| Crystal | Symmetry | Case | Method | Surface formation energy [J m⁻²] |
|---|---|---|---|---|
| SrGd2O4(302) surface | Pnma, No. 62 | - | DFT-r2SCAN | 1.13 |
| CaMg4SnBi2 | R-3m | (10-11) surface | DFT-r2SCAN | 0.62 |
| CsWReSiN6 | I41/a | (100) surface | DFT-r2SCAN | 0.88 |
| Ba2HgTaO6(331) surface | Fm-3m, No. 225 | alternative termination | DFT-r2SCAN | 0.91 |